First-principles data

Calculations on gaseous SeH(SiH3)⁻ (doublet, anion of: hydrido(silyl)selenium) with ωB97X-D3(BJ) (remark: the ion is at best metastable) yield a Hirshfeld atomic charge of Se of -0.47 e, a Hirshfeld charge of the lone H atom attached to the central Se atom of -0.01 e, a Hirshfeld charge on SiH3 of -0.51 e, a Hirshfeld ρ_s(Se) of 0.30, a net Hirshfeld spin population at the lone H ligand of the central Se of 0.01 and a Hirshfeld spin population on the SiH₃ ligand of 0.69.

Calculations on gaseous SeMe(iPr) (name: isopropyl(methyl)selenium) with ωB97X-D3(BJ) yield a Hirshfeld atomic charge of Se of -0.02 e, a charge on the methyl ligand from Hirshfeld population analysis of 0.01 e and a Hirshfeld partial charge of the i-Pr group of 0.01 e.

Calculations on gaseous SeHCl⁺ (doublet, cation of: chlorohydridoselenium) with ωB97X-D3(BJ) yield a Hirshfeld atomic charge of Se of 0.64 e, a Hirshfeld atomic charge of H of 0.14 e, a Hirshfeld atomic charge of Cl of 0.23 e, a Hirshfeld ρ_s(Se) of 0.74, a Hirshfeld ρ_s(H) of 0.01 and a Hirshfeld ρ_s(Cl) of 0.24.

Calculations on gaseous SeF⁺ (triplet, cation of: selenium monofluoride) with ωB97X-D3(BJ) yield a Hirshfeld atomic charge of Se of 0.97 e, a Hirshfeld atomic charge of F of 0.03 e, a Hirshfeld ρ_s(Se) of 1.77 and a Hirshfeld ρ_s(F) of 0.23.

Calculations on gaseous Se(SiMe3) (name: (trimethylsilyl)selenium) with ωB97X-D3(BJ) yield a Hirshfeld atomic charge of Se of -0.12 e, a Hirshfeld charge on the trimethylsilyl ligand of 0.11 e, a Hirshfeld ρ_s(Se) of 0.91 and a Hirshfeld spin population on the trimethylsilyl ligand of 0.09.

With ωB97X-D3(BJ), we obtain for gaseous SeH(NEtMe)⁻ (doublet, in loosely held pieces, anion of: (ethylmethylamido)hydridoselenium) a Hirshfeld atomic charge of Se of -0.76 e and a Hirshfeld ρ_s(Se) of 0.02.

Calculations on gaseous SeH(OiPr) (name: hydrido(isopropoxo)selenium) with ωB97X-D3(BJ) yield a Hirshfeld atomic charge of Se of 0.07 e, a Hirshfeld charge of the lone H atom attached to the central Se atom of 0.03 e and an OiPr Hirshfeld charge of -0.11 e.

With ωB97X-D3(BJ), we obtain for gaseous SeO(OH)⁻ (singlet, anion of: hydroxooxoselenium) a Hirshfeld atomic charge of Se of -0.15 e, a Hirshfeld charge of the lone O atom attached to the central Se atom of -0.58 e and a q_Hirshfeld(OH) of -0.27 e.